DFT results

Q: What does GGA-PBE give for a (11-20) film of SbAs (thickness ≈ 10 Å, Sn substituted for the outermost Sb)?
A: The work function is 4.56 eV.

Task: estimate the GGA-PBE result for a (11-20)-oriented ScAlN2 surface [R3m] (film thickness 11.5 Å).
Answer: ionization energy 4.12 eV